DFT results

optB88-vdW//rev-vdW-DF2 gives SiO* → O* + Si* on Si-precovered Mo(110) (16.9 Si atoms/nm²) (1.12 nm² surface supercell) (remark: the same calculation in rev-vdW-DF2 missed its lab check on clean surfaces' barriers; the surface itself rearranges; the layer rearranges into a higher form than its reference, and a lower one may exist; the barrier may be too high, as the path starts above the reactants' lowest state) a reverse activation barrier from the separately adsorbed products of 0.78 eV. optB88-vdW//rev-vdW-DF2 predicts that the reaction Ir(EtCp)(cod)(g) + 67/4 O2(g) → Ir(s) + 15 CO2(g) + 7 H2(g) + 7/2 H2O(g) (cod: 1,5-cyclooctadiene) (remark: this method missed its lab check, putting depositions too far uphill) has an electronic reaction energy of -67.19 eV, a reaction free energy with each gas at 1 bar (200 °C) of -72.58 eV, a reaction free energy with each gas at 1 bar (300 °C) of -73.52 eV and a reaction free energy with each gas at 1 bar (400 °C) of -74.49 eV. HSE06 on r²SCAN geometries predicts that a Ga atom (bonded to 4 O; 3.09 Å from the defect) at interstitial H (charge -1; as a hydroxyl; nearest metals Zn at 2.4 Å, In at 2.7 Å, In at 2.8 Å, Ga at 2.9 Å and In at 3.1 Å) in amorphous mixed oxide of indium, gallium and zinc in the atomic proportions 2:2:1 (remark: such values missed their lab check; a learned potential made the glass; metals trap two of the electrons, and in HSE06 such forms are almost never as stable as charge +1) has a quadrupole coupling C_Q of ⁷¹Ga of 19.7 MHz. HSE06 hybrid DFT predicts that freestanding monolayer 2H-MoS2 with CH3 at the S site (remark: the same atoms are lower as another defect; such sites, shapes and spins missed their lab check) has a net spin moment (charge +1) of 0.0 μB and a net spin moment (charge 0) of 1 μB. r²SCAN+rVV10 predicts that a C atom (in C3H10N, which has no bond to the surface; bonded to 3 H and N) of reacted HNEtMe (turned into C3H10N (with H from the slab, with no bond to the surface)) on α-cristobalite SiO2(101) with 4.9 Q³ silanols/nm² (coverage 0.61 × 10¹⁴ cm⁻²) (remark: other products may be lower) has a bond length C-H of 1.09 Å, a bond length C-N of 1.47 Å and a height above the adsorbate-free surface's top heavy atom of 2.6 Å. r2SCAN meta-GGA predicts that an O atom (bonded to 2 In and 2 Zn; 3.17 Å from the defect) at an O vacancy holding one H (charge +1; as H on metal; the missing O was bonded to 2 In and 2 Zn; nearest metals Zn at 1.8 Å, Zn at 1.9 Å, In at 2.2 Å, In at 2.6 Å and Ga at 3.4 Å) in amorphous mixed oxide of indium, gallium and zinc in the atomic proportions 2:1:2 (remark: not checked against measurements; a learned potential made the glass; without the cell's charged background, about 0.2 eV higher per unit of positive charge; with the core hole its sign may differ) has an initial-state O 1s binding-energy shift (relative to its element's mean in the defect-free film) of 0.13 eV and an initial-state O 1s binding-energy shift (relative to the same atom without the defect) of 0.18 eV. optB88-vdW//r²SCAN+rVV10 gives the reaction [C6H3N3]H* + RuO4 → [C6H3N3]ORuO2(OH)* at a full inhibitor layer of benzotriazole (bound by benzotriazole → C6H4N3* + ½ H2; 5.0 per nm²) on bare TiN(100) (1.78 nm² cell) (remark: not checked against measurements; from a constrained structure, not a true saddle; the adsorbed precursor is ionized, so this holds only at about one per cell; the true top may be higher) an activation barrier (from the adsorbed state) of 0.70 eV. r²SCAN ΔSCF on r²SCAN+rVV10 geometries gives a surface Zn atom (bonded to 3 O, and to Cl of the adsorbate; 1.3 Å below the adsorbate-free surface's top heavy atom) beside reacted SiCl4 (split into Cl3Si (on O) and Cl (on Zn)) on hydroxylated wurtzite ZnO(0001) with a bridging OH density of 5.6 × 10¹⁴ cm⁻² (coverage 0.92 × 10¹⁴ cm⁻²) (remark: its lab check passed, but had no case like this; the slab has an unscreened polarization field; other products may be lower) a final-state (screening) part of the Zn 2p3/2 shift (relative to the substrate's own line) of 0.04 eV.